diamond cubic Si (Fd-3m), B on Si's site next to In on Si's site, charge -1, spin 1/2, about C3v symmetry, nucleus: Si with 4 Si at 2.36 Å, 6.33 Å from the atom with the most spin, mean of 3 alike; PBEsol on HSE06 geometries (remark: the isotropic part lacks core polarization); isotropic HFCC of ²⁹Si: -2.28 MHz; b(²⁹Si) (A∥ = a + 2b): -1.54 MHz